Calculated properties

Zn_Ta in a-TaC (sample mean, one value per site) was studied in RPBE on r2SCAN geometries (remark: not checked against measurements; a learned potential made the glass; only 1 site gave a value; sites were chosen for an easy hop of the host's atom), where its migration barrier into a neighboring Ta vacancy equals 1.05 eV.
Within PBEsol on r2SCAN geometries, Mo on Ta's site in amorphous Ta50C25N25 (mean over sites) (remark: not checked against measurements; a learned potential made the glass; the electronic state varies in some hops; sites were chosen for an easy hop of the host's atom) is found to have a migration barrier into a neighboring Ta vacancy of 1.31 eV and an activation energy of the vacancy hop relative to that of Ta itself (difference in barriers minus vacancy binding) of 0.17 eV.
Rh on Ta's site in amorphous TaC (mean over sites) was studied in r²SCAN (remark: not checked against measurements; a learned potential made the glass; some hops don't start from their lowest state; sites were chosen for an easy hop of the host's atom), where its migration barrier into a neighboring Ta vacancy equals 0.65 eV.
Within PBEsol on r2SCAN geometries, Ag_Ta in a-Ta50Si20N30 (sample mean, one value per site) (remark: not checked against measurements; a learned potential made the glass; some hops end in hardly any well; only 2 sites gave a value; sites were chosen for an easy hop of the host's atom) is found to have a migration barrier into a neighboring Ta vacancy of 0.58 eV and an activation energy of the vacancy hop relative to that of Ta itself (difference in barriers minus vacancy binding) of -1.75 eV.
Si_Ta in a-Ta2N (sample mean, one value per site) was studied in r²SCAN (remark: not checked against measurements; a learned potential made the glass; some hops don't start from their lowest state; sites were chosen for an easy hop of the host's atom), where its migration barrier into a neighboring Ta vacancy equals 0.32 eV.
Within RPBE on r2SCAN geometries, W_Ta in a-Ta36Si14N50 (sample mean, one value per site) (remark: not checked against measurements; a learned potential made the glass; only 1 site gave a value; sites were chosen for an easy hop of the host's atom) is found to have a migration barrier into a neighboring Ta vacancy of 1.60 eV.
Ge_Ta in a-Ta2N (sample mean, one value per site) was studied in r²SCAN (remark: not checked against measurements; a learned potential made the glass; only 1 site gave a value; sites were chosen for an easy hop of the host's atom), where its migration barrier into a neighboring Ta vacancy equals 0.15 eV.
Cu_Ta in a-Ru37Ta37N26 (sample mean, one value per site) was studied in PBEsol on r2SCAN geometries (remark: not checked against measurements; a learned potential made the glass; some hops don't start from their lowest state; only 2 sites gave a value; sites were chosen for an easy hop of the host's atom), where its migration barrier into a neighboring Ta vacancy equals 0.32 eV.
Within RPBE on r2SCAN geometries, B_Ta in a-Ta2N (sample mean, one value per site) (remark: not checked against measurements; a learned potential made the glass; some hops don't start from their lowest state; sites were chosen for an easy hop of the host's atom) is found to have a migration barrier into a neighboring Ta vacancy of 0.44 eV.
B_Ta in a-Ta50Si20N30 (sample mean, one value per site) was studied in PBEsol on r2SCAN geometries (remark: not checked against measurements; a learned potential made the glass; sites were chosen for an easy hop of the host's atom), where its migration barrier into a neighboring Ta vacancy equals 1.27 eV.
Sn on Ta's site in amorphous Ta50N32O18 (mean over sites) was studied in PBEsol on r2SCAN geometries (remark: not checked against measurements; a learned potential made the glass; only 2 sites gave a value; sites were chosen for an easy hop of the host's atom), where its migration barrier into a neighboring Ta vacancy equals 1.05 eV and its activation energy of the vacancy hop relative to that of Ta itself (difference in barriers minus vacancy binding) equals -0.81 eV.